Computed values

crystal, symmetry, case, method, remark, result
AlGaAsSb, "P3m1, #156", "+1.6% uniaxial strain along [0001], other dimensions held", WC, -, theoretical band gap 0.00 eV
CdPbTe₂, "R3̄m, #166", -0.5% biaxial strain in the (0001) plane, PET-OMat-S (machine-learned potential), -, volume 31.9 Å³ per atom
CoRh, "P6̄m2, #187", -, DFT-PBE, -, volume 12.8 Å³ per atom
Ni₆VNb, "C2/m, #12", +1% uniaxial strain along [001], DFT-PBE, -, theoretical band gap 0.00 eV
Fe₂Sb, "P4/nmm, #129", on the lattice of Fe2As, DFT-PBE, -, net magnetization 1.07 μB/atom
monoclinic zirconia, "P2₁/c, #14", -0.75% biaxial strain in the (001) plane, DFT-PBE, -, longest Zr bond length in the first coordination shell 2.287 angstrom; strain perpendicular to the (001) plane 0.716 %
Sn₂Cs₂Cl₃Br₃, "P4mm, #99", -, DFT-PBEsol, -, cell length a 5.653 angstrom; unit-cell edge length c 11.36 angstrom; crystallographic density D_x 3.883 g/cc; mean nearest-neighbour distance 2.997 angstrom; minimum first-shell distance around Cl 2.717 angstrom; longest Cl bond length in the first coordination shell 2.828 angstrom
MoWS₄, "R3m, #160", "+3% uniaxial strain along [1-100], other dimensions held", MACE-MPA-0+D3(BJ) (machine-learned potential), -, E(ε) − E(0) 13.24 meV atom⁻¹; uniaxial stress (tension positive) 7.751 GPa
Sn3Ge3N8, R-3m, -, DFT-PBE, -, formation energy from the elements 0.27 eV per atom
Al₃Ga₂InN₆, "Cm, #8", -1.2% biaxial strain in the (010) plane, PBE+D3, -, theoretical minimum direct band gap 2.219 eV
monoclinic indium monoselenide, -, +2.25% uniaxial strain along [010], PBE+D3, -, lowest q = 0 optical phonon frequency ν_opt (minus sign if imaginary) 49.92 cm^-1
Ni₄TbSi, "Cmmm, #65", +0.5% biaxial strain in the (001) plane, PET-OMat-S (machine-learned potential), -, E(ε) − E(0) 0.562 meV atom⁻¹; mean in-plane stress σ_∥ (positive = tensile) 1.279 GPa
LiK₂Sb, "Cmcm, #63", -, PBE+U, without LO-TO splitting, maximum zone-center phonon frequency (no LO-TO splitting) 435 cm^-1
NbHfN₂, "P4/mmm, #123", -, PET-OMat-S (machine-learned potential), -, volume 11.3 Å³ per atom
lead iodide, -, freestanding sheet, DFT-PBE, -, average in-plane Young's modulus Y_2D 13.17 N/m
RuCoNiGe6, P3m1, -, DFT (r2SCAN), -, DOS near E_F (about ±0.2 eV) 0.399 states/eV per atom